Computed values

r2SCAN + spin-orbit coupling gives tetragonal HgCd3Te4 [I-42m] (remark: The undoped crystal's own electrons and holes change the coefficient by 10 μV/K or more up to 10¹⁸ per cm³ at 600 K and up to 10¹⁹ at 900 K, and the second set's often at heavier doping and lower temperature too. Those values hang on the gap, and on giving electrons and holes the same relaxation time. r2SCAN usually makes a gap too narrow. HSE06 gives these bands a gap of 0.87 eV) an intrinsic electron or hole concentration at 300 K of 1e+14 cm^-3, an intrinsic electron or hole concentration at 600 K of 5e+16 cm^-3 and an intrinsic electron or hole concentration at 900 K of 5.4e+17 cm^-3. r2SCAN predicts that CuAu-type InGaP2 has a VBM shift per unit temperature at 300 K excluding lattice expansion of 0.12 meV/K, a shift of the valence band top due to zero-point vibrations in a fixed cell of 25 meV and a valence band edge shift at 300 K (fixed lattice) of 49 meV.